DFT results

According to r²SCAN, near-interfacial V_O defect with one S atom added, a-Al2O3 on a-InGa3Zn2O8 (in the amorphous InGa3Zn2O8, 0.3 Å away from interface 1) (remark: one site in one model; a metastable level in HSE06; the glass itself may hold the carrier; includes a wider rearrangement of the stack; an unsure charge correction; the same calculation in HSE06 missed its lab check) has a defect level (+3/+2) above EV of a-InGa3Zn2O8 of 0.22 eV.
According to TASK, oxygen vacancy (V_O) close to the interface between amorphous HfO2 and amorphous InGa3Zn2O8 (distance to interface 2 = 5.0 Å, in a-InGa3Zn2O8, nearest neighbors 2 × Ga, 1 × In) (remark: one site in one model; the glass itself may hold the carrier; a nearby site is lower; a lower state of another sort isn't counted; includes a wider rearrangement of the stack; not converged with the cell's size; a lower structure may be missing; the same calculation in HSE06 missed its lab check) has a defect level (+2/0) above EV of a-InGa3Zn2O8 of 2.10 eV.